Calculations on TaYO4 (P21/c) with DFT (PBE) yield a cell parameter a of 7.610 Å, a unit cell dimension b of 5.348 Å, a c lattice constant of 7.601 Å, a ρ of 7.249 g/cm^3, an average nearest-neighbor distance ⟨dNN⟩ of 2.011 Å and a conventional unit cell angle β of 98.59 degrees. Experiment gives TaYO4 (phase not stated) a density of 7.5 g/cm³ (Nb-activated phosphor). Calculations on LiO4Cl (Cmcm) with MACE-MPA-0 (machine-learned potential) (remark: without LO-TO splitting) yield an ω_max(Γ) of 1046 1/cm. Calculations on a freestanding sheet of SnZrSe4 (uniaxial ε = +1% along the shortest lattice translation) with DFT (PBE) yield a calculated energy band gap of 0.00 eV. Calculations on SnGeSi14 (P-42m) with PET-OMat-S (machine-learned potential) yield a softest optical mode frequency at q = 0 (negative if unstable) of 88.04 1/cm. With PET-OMat-S (machine-learned potential), we obtain for Ni9Pt2Mn (P4/mmm) a second-order elastic constant C44 of 117.4 GPa. Calculations on AgMo2KC2 (P-6m2) (+1.5% axial strain in the [0001] direction) with revTPSS yield a calculated energy band gap of 0.00 eV. Calculations on NbSbF (R3m) with optB88-vdW yield a volume of 19.7 Å3/atom. Calculations on TiSi3O8 (P-4m2) (+2% axial strain in the [001] direction) with PET-OMat-S (machine-learned potential) yield a volume of 19.1 Å3/atom. With PET-OMat-S (machine-learned potential), we obtain for Ag2MnLa (P4/mmm) an incompressibility of 59 GPa. Calculations on SeSi3O8 (C2) with MACE-MPA-0 (machine-learned potential) yield an incompressibility of 24 GPa. Calculations on MnFe4Co3 (Pm) (-1.5% uniaxial strain along [001]) with DFT (LDA) yield a near-Fermi-level density of states (DOS, window half-width ≈ 0.2 eV) of 1.272 states/eV per atom, a spin polarization around the Fermi energy of -3.63 % and a maximum site-projected spin moment of 2.389 μB. Calculations on Sr2HfRuO6 (I4/m) (+2% biaxial strain in the (100) plane) with DFT (PBE) yield a c lattice constant of 8.294 Å, a ρ of 6.801 g/cm^3, an average nearest-neighbor distance ⟨dNN⟩ of 2.151 Å, a min. Sr–1NN distance of 2.663 Å, a maximum first-shell bond length around strontium of 3.134 Å and an εzz (z normal to the (100) plane) of -1.631 %.